DFT results

Crystal, Symmetry, System, Functional, Remark, Calculated band gap Eg [eV]
HfSnO4, "Pm, no. 6", -, QSGW, "doubtful: the cells may differ in a second way, such as a distortion that only some of them made, so their differences needn't come from the stated change", 4.68
SiH2F2, "C2/c, no. 15", -, GW (G0W0 from r2SCAN), -, 10.88
La2AgAs2O, C2/m, "+1.6% uniaxial strain along [001], other dimensions held", HSE, -, 0.47
Ti3TaAl2N2, "P-3m1, no. 164", "P-3m1-ordered, unlike-pair fraction 0%", r²SCAN, -, 0.00